A Zn atom (neighbours O at 1.95, 1.96 and 2.03 Å; H at 1.70 Å; nearest metal Zn at 2.68 Å; 1.7 Å from the defect) at interstitial H (charge -1; as H on metal; nearest metals Zn at 1.7 Å, In at 1.9 Å, Zn at 2.5 Å, In at 2.9 Å and Zn at 3.2 Å) in amorphous In-Ga-Zn-O (In:Ga:Zn = 1:1:4) was studied in r2SCAN ΔSCF (remark: not checked against measurements; a learned potential made the glass; usually not the lowest form at this charge; without the cell's charged background, about 0.2 eV higher per unit of positive charge), where its Zn 2p chemical shift in binding energy, referenced to the average of all Zn sites in the defect-free film equals 0.48 eV.
the gas-phase oxidative addition Rh(MeCp) + SiH2Cl2 → Rh(SiH2Cl)(MeCp)Cl was studied in ωB97M-V//ωB97X-D3(BJ) (remark: this method missed its lab check on transition metals' reaction enthalpies), where its ΔH_r(T = 298 K) equals -162.5 kJ mol⁻¹, its Δ_rG(100 °C, 1 bar) equals -95.0 kJ mol⁻¹, its Δ_rG(200 °C, 1 bar) equals -75.8 kJ mol⁻¹, its Δ_rG(300 °C, 1 bar) equals -56.6 kJ mol⁻¹ and its Δ_rG(400 °C, 1 bar) equals -37.5 kJ mol⁻¹.